Simulation summary

At the PBEsol+D3 level, neutral antisite Al on the As sublattice (Al_As) (next to 1 Al and 3 B) in Al₂GaBAs₄ (space group R3m, rhombohedral) (supercell of 32 atoms) (remark: doubtful: the moment doesn't fit the electron count, so bands are partly filled on this k-mesh) shows a total spin moment m_s of the cell of 1.479 μ_B and a maximum spin magnetic moment on a single atom of 0.102 μ_B.
According to r²SCAN+rVV10, Co₅IrSc₆ (space group Cmmm, orthorhombic) (remark: doubtful: it includes the strain energy of another functional's geometry) has a formation energy per atom of -0.5 eV per atom.
At the BEEF-vdW level, Pd substituting for Si in YSi2 (space group P6/mmm) (1 in 16) shows an electronic DOS in a window of about ±0.4 eV centered on the Fermi energy of 0.424 states/eV per atom.
At the HISS level, the (112̄0) facet of InTi₂N (space group R3m, rhombohedral) (6.1 Å thick layer) (remark: doubtful: it includes the strain energy of another functional's geometry) shows a γ_surf of 1.8 J m-2.